Computed values

KBaPuBr₆ [P4₂nm] was studied in r2SCAN+U, where its first-neighbor distance r(Pu–Br) equals 2.89 Å, its first-neighbor distance r(Ba–Br) equals 3.20 Å and its first-neighbor distance r(K–Br) equals 3.23 Å. Within HSE, CsHS₃ [P2₁] is found to have a computed smallest direct band-gap energy E_g,dir of 3.09 eV and a bandgap calculated with spin–orbit coupling (SOC) of 2.80 eV. Within r2SCAN+U, Na₂V(SO₄)F₃ [P1̄] is found to have a net spin moment of 0.00 Bohr magnetons per atom. Ru₂RhPt [P4mm] was studied in r²SCAN, where its shortest Ru–Ru distance equals 2.63 Å, its first-neighbor distance r(Ru–Rh) equals 2.68 Å and its shortest Pt–Pt distance equals 2.70 Å. Within r²SCAN, Zr3TiCo3 [C2/m] is found to have a mean Bader charge on zirconium atoms of 1.29 e, a mean Bader charge on titanium atoms of 1.06 e and a mean Bader charge on cobalt atoms of -1.64 e. La₃Ni₈Al [R3m] was studied in r²SCAN, where its L* value equals 79, its a* value equals 0.00, its CIELAB yellow-blue coordinate b* equals 2 and its C* value in CIELAB color space equals 2. Rb₂KF₃ [Immm] was studied in r²SCAN, where its hole effective mass along the b axis equals 1.6 m0, its m_h* (∥ a) equals 23 m0 and its m_h* (∥ c) equals 33 m0. YCuSbO [P4/nmm] was studied in r²SCAN, where its Y 4d electron count per atom (filled states) equals 1.4, its Y 4d-band center vs. E_F (occupied states) equals -4.62 eV, its Cu 3d electron count per atom (filled states) equals 9.8, its Cu 3d-band center vs. E_F (occupied states) equals -2.90 eV, its Sb 5s electron count per atom (filled states) equals 1.7 and its Sb 5s-band center vs. E_F (occupied states) equals -9.47 eV. Y4PdPS2 [P2/m] was studied in r²SCAN, where its mean Bader charge on yttrium atoms equals 1.78 e, its mean Bader charge on palladium atoms equals -1.85 e, its mean Bader charge on phosphorus atoms equals -2.02 e and its mean Bader charge on sulfur atoms equals -1.61 e. Within r²SCAN, Ba2Ag5Zn5 [Amm2] is found to have a ħω_p of 3.47 eV, a Fermi velocity v_F (rms) of 4.46 ×10⁵ m/s, a λ × ρ_0 of 20.5 ×10⁻¹⁶ Ω m², a minimum unscreened plasma frequency of 3.13 eV, a maximum plasma frequency of 3.65 eV and a ρ_0λ along the best axis of 18.6 ×10⁻¹⁶ Ω m². Within r²SCAN, TiMn3Ir2Al2 [P-4m2] is found to have a mean Bader charge on titanium atoms of 1.41 e, a mean Bader charge on manganese atoms of 0.32 e, a mean Bader charge on iridium atoms of -2.90 e and a mean Bader charge on aluminum atoms of 1.72 e. Within r2SCAN+rVV10, GaPoI [Pnnm] is found to have a gallium electric field gradient (V_zz) of -1.63 ×10²¹ V/m², a Ga-site field-gradient asymmetry parameter of 0.10, a Ga NQCC (absolute value) of 6.73 MHz, a maximum gallium nuclear quadrupole resonance (NQR) frequency of 3.37 MHz, a polonium electric field gradient (V_zz) of -32.9 ×10²¹ V/m² and a Po-site field-gradient asymmetry parameter of 0.36. Sc₅FeCu₄ [P4/mmm] was studied in r²SCAN, where its net magnetization equals 0.090 T and its spin polarization of the density of states at the Fermi level equals -21 %. Within r²SCAN, MgPdAu₂ [I4̄m2] is found to have a mean Bader charge on magnesium atoms of 1.64 e, a mean Bader charge on palladium atoms of -0.39 e and a mean Bader charge on gold atoms of -0.62 e. NaCr₂Cl₆ [C2/m] was studied in HSE, where its computed smallest direct band-gap energy E_g,dir equals 0.56 eV. Within r²SCAN, La₂YPd₄Sn₃ [P4̄m2] is found to have a Pd 4d electron count per atom (filled states) of 9.3, a Pd 4d-band center vs. E_F (occupied states) of -3.31 eV, a Sn 5s electron count per atom (filled states) of 1.3, a Sn 5s-band center vs. E_F (occupied states) of -7.71 eV, a Sn 5p electron count per atom (filled states) of 2.9 and a Sn 5p-band center vs. E_F (occupied states) of -2.58 eV. PtBiSb [P2₁3] was studied in r²SCAN, where its Pt 5d contribution to N(E_F) in states per eV per Pt atom equals 0.080, its Bi 6s contribution to N(E_F) in states per eV per Bi atom equals 0.017, its Bi 6p contribution to N(E_F) in states per eV per Bi atom equals 0.20, its Sb 5s contribution to N(E_F) in states per eV per Sb atom equals 0.028 and its Sb 5p contribution to N(E_F) in states per eV per Sb atom equals 0.18. MgFe(SeO4)2 [I-4m2] was studied in r2SCAN+U, where its cell volume per atom equals 11.7 A^3/atom. Tm₂CdGe₂ [P4/mbm] was studied in r²SCAN, where its wavelength of the reflectance dip equals 700 nm and its reflectivity at the dip wavelength equals 46 %. Within r2SCAN+U, FeIn₃Ti₂O₁₀ [P2₁] is found to have an iron electric field gradient (V_zz) of 2.79 ×10²¹ V/m² and a Fe-site field-gradient asymmetry parameter of 0.99. C₂₆H₂₈N₆O₄S₂ [P1̄] was studied in r2SCAN+rVV10, where its E_hull equals 217 meV/atom, its cohesive energy equals 4.87 eV per atom and its mass per unit volume equals 1.51 g/cm3. KCaRhCl6 [P-31c] was studied in r2SCAN + spin-orbit coupling, where its SOC-induced valence-band spin splitting equals 0.00 meV, its α (VB spin splitting) equals 0.00 eV Å, its conduction band spin-splitting energy equals 0.00 meV and its SOC-induced spin-splitting parameter α (conduction band) equals 0.00 eV Å. beta-Sb2Te3 [C2/m] was studied in r2SCAN+rVV10, where its average Bader volume of Sb equals 27.6 Å^3 and its average Bader volume of Te equals 34.5 Å^3. SmMn4Co8 [I4/mmm] was studied in r²SCAN, where its incompressibility equals 127 GPa. InVO₄ [I4₁/amd] was studied in r²SCAN, where its indium electric field gradient (V_zz) equals 12.7 ×10²¹ V/m², its In-site field-gradient asymmetry parameter equals 0.00, its In NQCC (absolute value) equals 236 MHz, its maximum indium nuclear quadrupole resonance (NQR) frequency equals 39.4 MHz, its vanadium electric field gradient (V_zz) equals -1.20 ×10²¹ V/m² and its V-site field-gradient asymmetry parameter equals 0.00. YMgNi [C2/m] was studied in r²SCAN, where its resistivity–mean free path product along the worst axis equals 23.3 ×10⁻¹⁶ Ω m². Within r2SCAN+rVV10, C12H10Br2FeN2O6 [P21/c] is found to have a site-averaged Fe spin moment (incl. induced contributions) of 4 μB. Rb₂LiUCl₆ [Fm3̄m] was studied in r2SCAN+U, where its net spin moment equals 0.30 Bohr magnetons per atom. Sr₃Cu₂ [R3̄] was studied in r²SCAN, where its Sr 4d contribution to N(E_F) in states per eV per Sr atom equals 0.60 and its Cu 3d contribution to N(E_F) in states per eV per Cu atom equals 0.045. Within r²SCAN, SrMg₂AuGa [I4mm] is found to have a L* value of 86, an a* value of 1, a CIELAB yellow-blue coordinate b* of 4 and a C* value in CIELAB color space of 4. Within r2SCAN+rVV10, AgCdBr₄ [P2/m] is found to have a silver electric field gradient (V_zz) of -7.87 ×10²¹ V/m², an Ag-site field-gradient asymmetry parameter of 0.23, a cadmium electric field gradient (V_zz) of 9.15 ×10²¹ V/m² and a Cd-site field-gradient asymmetry parameter of 0.05. Within r²SCAN, Li₄RaP₂ [R3̄m] is found to have an average Bader volume of Li of 3.9 Å^3, an average Bader volume of Ra of 32.9 Å^3 and an average Bader volume of P of 45.8 Å^3.